First-principles data

| Formula | Symmetry | Theory | Result |
|---|---|---|---|
| Ba₅Sb₉ (barium antimonide) | Fdd2, no. 43 | HSE06 | computed band-gap energy 0.00 eV |
| DyAl₃ intermetallic | R-3m, no. 166 | r2SCAN | Dy 5d contribution to N(E_F) in states per eV per Dy atom 0.40; Al 3p contribution to N(E_F) in states per eV per Al atom 0.20 |
| MgCr₃O(PO₄)₃ | P2₁/m, no. 11 | r2SCAN+U | principal component of the electric field gradient at the magnesium site -0.32 ×10²¹ V/m²; magnesium electric field gradient (EFG) asymmetry parameter 0.31; Mg NQCC (absolute value) 1.54 MHz; highest pure quadrupole resonance frequency of magnesium 0.454 MHz |
| MgAg2Ga | Fm-3m | r2SCAN | free-carrier plasma energy without interband screening 7.66 eV; lowest plasmon excitation energy 10.10 eV; solar absorptance of an opaque sample 30 %; fraction of daylight transmitted by a 10-nm-thick film 15 %; average interband ε₂ between 800 and 2500 nm 9.0 |
| Li₂SnI₆ (lithium tin iodide) | P-31m, no. 162 | r2SCAN shifted to the HSE06 gap+SOC | static index of refraction (electronic only) 2.33; high-frequency dielectric constant ε_∞ 5.42; optical constant n at 589 nm 2.44; long-wavelength birefringence 0.096; birefringence Δn at 589 nm 0.149; absorption threshold for vertical transitions at α = 1 μm⁻¹ 1.29 eV |
| Cs₂NaPO₄ | P2₁/m, no. 11 | r2SCAN shifted to the HSE06 gap | absorption threshold for vertical transitions at α = 1 μm⁻¹ 6.87 eV; computed blueshift of the absorption onset from the bandgap 0.66 eV; absorption threshold for vertical transitions at α = 10 μm⁻¹ 7.23 eV; direct contribution to the absorption coefficient at 589 nm 0.00 per μm; theoretical maximum power conversion efficiency of a 0.5 μm thick solar cell from direct absorption 0.0 % |
| K₂CuRhBr₆ (potassium copper rhodium bromide) | Fm-3m, no. 225 | r2SCAN+rVV10 | n-type DOS effective mass 0.74 m0; effective density of states at the conduction band edge at 300 K 1.6e+19 per cm³; gap to the next-higher conduction band 2.12 eV; hole effective mass m_h* 0.63 m0; DOS effective mass m*_DOS (holes) 5.7 m0; effective valence band density of states (300 K) 3.4e+20 per cm³ |
| MoSnSb (molybdenum tin antimonide) | Fddd, no. 70 | r2SCAN | principal component of the electric field gradient at the antimony site -18.2 ×10²¹ V/m²; antimony electric field gradient (EFG) asymmetry parameter 0.06; Sb NQCC (absolute value) 239 MHz; highest pure quadrupole resonance frequency of antimony 71.8 MHz |